| Compound | Symmetry | System | Functional | Remark | E_f [eV] |
|---|---|---|---|---|---|
| HfV₈Mo₃ | #156 | neutral vacancy on the vanadium sublattice (v_V) (site 1 of 4), 36-atom supercell, elemental reference states | r2SCAN+SOC | - | 2.8 |
| Fr₂NiCl₆ | #225 | neutral vacancy on the Cl sublattice (V_Cl), 36-atom supercell, elemental reference states | rMS-RPBEl | doubtful: it includes the strain energy of another functional's geometry | -0.1 |
| NbMoSe₄ | #160 | neutral Nb on the Mo site (Nb_Mo), 24-atom supercell, elemental reference states | HSE06+D3(BJ) | doubtful: it includes the strain energy of another functional's geometry | -0.8 |
| Co2Ni2GeSi3 | Pm | neutral Si-on-Ge antisite, 32-atom cell, from the pure elements | AM05 | doubtful: it includes the strain energy of another functional's geometry | -0.6 |
| Ca₆InO₈ | #225 | neutral B interstitial defect (Bᵢ), 30-atom supercell, elemental reference states | BEEF-vdW | doubtful: it includes the strain energy of another functional's geometry | -4.5 |
| Hf₃Rh₂In₃ | #157 | neutral vacancy on the In sublattice (V_In), 48-atom supercell, elemental reference states | r²SCAN | - | 2.3 |
| ReCl₂Br₂ | #71 | neutral Cl on the Br site (Cl_Br) (site 1 of 2), 30-atom supercell, elemental reference states | r2SCAN+rVV10 | doubtful: it includes the strain energy of another functional's geometry | -0.3 |
| Ga₃Al₅P₄As₄ | #160 | neutral vacancy on the As sublattice (V_As) (next to 1 Al and 3 Ga), 48-atom supercell, elemental reference states | r2SCAN+D3(BJ)-ATM | doubtful: it includes the strain energy of another functional's geometry | 3.9 |
| SrScPO | #26 | neutral vacancy on the O sublattice (V_O), 32-atom supercell, elemental reference states | GGA-PBEsol | - | 6.7 |
| YSc₅S₆ | #12 | neutral N interstitial defect (Nᵢ), 36-atom supercell, elemental reference states | GGA-PBEsol | - | 0.4 |
| Ta4CuGa | P4/mcc | neutral O interstitial, 24-atom cell, from the pure elements | GGA-PBEsol | - | -2.9 |
| Ti₃TaAl₂N₂ | #156 | neutral vacancy on the Al sublattice (V_Al) (next to 6 Al and 6 Ti), 32-atom supercell, elemental reference states | PET-OMat-S (machine-learned potential) | - | 2.8 |